According to DFT (PBE), the orthorhombic ZnSn2O5 (001) surface (Cmcm, orthorhombic) (slab thickness = 5.2 Å) has an ionization energy of 6.1 eV.